Simulation summary

## In2Sb2TeSe5, freestanding sheet
HSE06 results
remark: doubtful: it includes the strain energy of another functional's geometry
mixing enthalpy ΔH_mix with respect to InSbTe3 and InSbSe3 in the same 2D structure: 21.00 meV atom⁻¹